{"formula": "Hf2TiSiO8", "sg": "I-4m2", "xc": "RPBE", "direction-averaged hole mass mh (harmonic mean) [m0]": 5.462}